Calculated properties

- NiIr3Pt3Ag3 (R-3m): r2SCAN crystallographic density D_x 16.98 g/cm³, decomposition energy ΔE_d (compound minus competing phases) 224 meV atom⁻¹, E_coh 5.00 eV/atom, electronic density of states at the Fermi level N(E_F) 0.83 per eV per atom
- CaAlGeN3 (Cc): r2SCAN+rVV10 crystallographic density D_x 4.03 g/cm³, decomposition energy ΔE_d (compound minus competing phases) -9 meV atom⁻¹, E_coh 5.22 eV/atom